First-principles data

* BaNi3Ga2(0 0 1) in P-1, triclinic, 13.9 Å thick film: vdW-DF electronic density of states near the Fermi level (within about 0.2 eV) 0.738 states/eV per atom